Formula  Space group  Case  Method  Remark  Result
NaLi2BiI6  R3  -  PBEsol  -  directional harmonic mean hole mass ⟨1/m_h*⟩⁻¹ 1.201 m_0; Voigt–Reuss–Hill shear modulus 7.56 GPa; Hill-averaged Young's modulus 19.81 GPa; elastic stiffness c11 27.61 GPa; elastic stiffness c12 12.96 GPa
InGaAl2Sb4  Cm  -  LDA  -  directional harmonic mean hole mass ⟨1/m_h*⟩⁻¹ 0.090 m_0
trigonal KAgSnCl6  P312  -  LDA  doubtful  directional harmonic mean hole mass ⟨1/m_h*⟩⁻¹ 2.749 m_0
tetragonal SrCa2NAs  P4/mmm  -  PBEsol  doubtful: the gap is so narrow that the bands may be inverted  directional harmonic mean hole mass ⟨1/m_h*⟩⁻¹ 0.128 m_0
monoclinic Lu2TaBiO8  C2  -  PBEsol  -  directional harmonic mean hole mass ⟨1/m_h*⟩⁻¹ 2.106 m_0; Voigt–Reuss–Hill shear modulus 52.88 GPa; Hill-averaged Young's modulus 141.7 GPa; polycrystalline Poisson's ratio ν (Hill average) 0.340; polycrystalline P-wave velocity 4.695 km s⁻¹
monoclinic Sr2As2O2S3  C2/m  -  TASK  doubtful  directional harmonic mean hole mass ⟨1/m_h*⟩⁻¹ 0.389 m_0
hexagonal KLaSe2  P63/mmc  -  PBEsol  -  directional harmonic mean hole mass ⟨1/m_h*⟩⁻¹ 1.124 m_0; Voigt–Reuss–Hill shear modulus 19.57 GPa; Hill-averaged Young's modulus 49.29 GPa; elastic stiffness c11 67.35 GPa; elastic stiffness c12 23.46 GPa
Ba2BiSbO2Te3  Cm  -  PBEsol  doubtful  directional harmonic mean hole mass ⟨1/m_h*⟩⁻¹ 0.276 m_0
AuAlSe2  P2/c  -  mBEEF  -  directional harmonic mean hole mass ⟨1/m_h*⟩⁻¹ 0.439 m_0
VCoSi  F-43m  -  AM05  -  directional harmonic mean hole mass ⟨1/m_h*⟩⁻¹ 0.674 m_0; Voigt–Reuss–Hill shear modulus 115.1 GPa; Hill-averaged Young's modulus 291.7 GPa; elastic stiffness c11 353.2 GPa; elastic stiffness c12 136.6 GPa
monoclinic Na3ScP2O8  C2/m  -  r²SCAN+D3(BJ)-ATM  -  directional harmonic mean hole mass ⟨1/m_h*⟩⁻¹ 2.985 m_0
tetragonal YScIn2N4  P-42m  -  mTASK  -  directional harmonic mean hole mass ⟨1/m_h*⟩⁻¹ 0.921 m_0
tetragonal KYF4  P4/mmm  -  LDA  doubtful  directional harmonic mean hole mass ⟨1/m_h*⟩⁻¹ 2.223 m_0
tetragonal ScInN2  P4/nmm  -  r2SCAN  -  directional harmonic mean hole mass ⟨1/m_h*⟩⁻¹ 0.508 m_0
tetragonal SrYNO  P4/mmm  -  PBEsol  -  directional harmonic mean hole mass ⟨1/m_h*⟩⁻¹ 0.240 m_0; Voigt–Reuss–Hill shear modulus 90.20 GPa; Hill-averaged Young's modulus 219.2 GPa; elastic stiffness c11 267.7 GPa; elastic stiffness c12 86.20 GPa
tetragonal KNa3Pt2H4  P-4m2  -  WC  doubtful  directional harmonic mean hole mass ⟨1/m_h*⟩⁻¹ 5.958 m_0
MgBeSi2As4  I-4  -  BEEF-vdW  -  directional harmonic mean hole mass ⟨1/m_h*⟩⁻¹ 0.245 m_0
monoclinic Na2CdGeSeS3  Cm  -  PBEsol  -  directional harmonic mean hole mass ⟨1/m_h*⟩⁻¹ 0.929 m_0; Voigt–Reuss–Hill shear modulus 12.58 GPa; Hill-averaged Young's modulus 33.31 GPa; max. Γ phonon freq. (computed cell) 374.1 1/cm; mixing energy relative to Na2CdGeSe4 and Na2CdGeS4 in the I-42m structure 3.530 meV atom⁻¹; polycrystalline Poisson's ratio ν (Hill average) 0.323
orthorhombic Rb4HCl3  Cmmm  -  r2SCAN  doubtful  directional harmonic mean hole mass ⟨1/m_h*⟩⁻¹ 5.459 m_0
tetragonal VNO  I41md  -  optB88-vdW  -  directional harmonic mean hole mass ⟨1/m_h*⟩⁻¹ 0.366 m_0
tetragonal Al4PAs2Sb  I-42m  -  WC  -  directional harmonic mean hole mass ⟨1/m_h*⟩⁻¹ 0.264 m_0
monoclinic BaMgH2O2At2  Cm  -  LDA  -  directional harmonic mean hole mass ⟨1/m_h*⟩⁻¹ 0.757 m_0
BeCdGe2P4  I-4  -  r2SCAN  -  directional harmonic mean hole mass ⟨1/m_h*⟩⁻¹ 0.247 m_0; Voigt–Reuss–Hill shear modulus 51.58 GPa; Hill-averaged Young's modulus 127.9 GPa; elastic stiffness c11 129.8 GPa; elastic stiffness c12 56.20 GPa
tetragonal B2NP  P-4m2  under biaxial strain of +2.4% in the (001) plane, other dimensions fixed  LAK  -  directional harmonic mean hole mass ⟨1/m_h*⟩⁻¹ 0.312 m_0; E_strain 16.15 meV atom⁻¹; mean biaxial stress (tension positive) 11.94 GPa